Calculated properties

Q: What does DFT (r2SCAN) give for a (100)-oriented Ti2NbBi surface in P4/mmm, tetragonal (top layer a half layer of Ti, then NbBi)?
A: The mean of the two principal surface stresses (tension positive) is 0.3 N/m.